When C8H11ClN4S (P-1) is calculated with r2SCAN+rVV10, the mean Bader basin volume V$_{Bader}$ of C is 8.4 Å^3, the mean Bader basin volume V$_{Bader}$ of H is 6.2 Å^3, the mean Bader basin volume V$_{Bader}$ of N is 14.2 Å^3, the mean Bader basin volume V$_{Bader}$ of S is 25.5 Å^3 and the mean Bader basin volume V$_{Bader}$ of Cl is 29.4 Å^3.

When stibioclaudetite (SbAsO$_3$) (P2$_1$/c) is calculated with r2SCAN+rVV10, the bulk/shear modulus ratio is 1.28, the speed of sound (longitudinal) is 3.12 km/s, the S-wave velocity V$_S$ is 1.93 km/s, the mean acoustic wave velocity is 2.12 km/s, the θ$_D$ is 252 K and the glass limit of κ$_{lat}$ is 0.61 W m-1 K-1.

When CrO(PO$_4$) (Cc) is calculated with r2SCAN+U, the bulk/shear modulus ratio is 1.43, the speed of sound (longitudinal) is 5.74 km/s, the S-wave velocity V$_S$ is 3.45 km/s, the mean acoustic wave velocity is 3.82 km/s, the θ$_D$ is 503 K and the glass limit of κ$_{lat}$ is 1.4 W m-1 K-1.

When K$_3$BS$_3$ (P2$_1$/c) is calculated with r2SCAN+rVV10, the E$_{hull}$ is 0.0 meV atom⁻¹, the cohesive energy per atom is 3.85 eV per atom and the density is 2.10 g/cc.